Computed values

We ran r2SCAN+rVV10//rev-vdW-DF2 on cyclo[CH(CH2CH3)CH2CH2CH2CH2CH2]* on Ru(10-11) (remark: the same calculation in rev-vdW-DF2 missed its lab check on binding energies) and found that its Gibbs free energy change on adsorption (harmonic) at 200 °C and 10 Pa is -0.01 eV, its Gibbs free energy change on adsorption (harmonic) at 300 °C and 10 Pa is 0.25 eV and its Gibbs free energy change on adsorption (harmonic) at 400 °C and 10 Pa is 0.50 eV.

When the BH2OC(CH3)(CHC(CH3)(O)) surface species on Mo(111) is calculated with rev-vdW-DF2 (remark: this method missed its lab check on binding energies), the Gibbs free energy change on adsorption (harmonic) at 200 °C and 10 Pa is -1.71 eV, the Gibbs free energy change on adsorption (harmonic) at 300 °C and 10 Pa is -1.41 eV and the Gibbs free energy change on adsorption (harmonic) at 400 °C and 10 Pa is -1.11 eV.

We ran optB88-vdW//rev-vdW-DF2 on SiCl3F(ads) on Si-terminated MoSi2(112), tetragonal phase (remark: the same calculation in rev-vdW-DF2 missed its lab check on binding energies) and found that its Gibbs free energy change on adsorption (harmonic) at 200 °C and 10 Pa is 0.72 eV, its Gibbs free energy change on adsorption (harmonic) at 300 °C and 10 Pa is 0.96 eV and its Gibbs free energy change on adsorption (harmonic) at 400 °C and 10 Pa is 1.19 eV.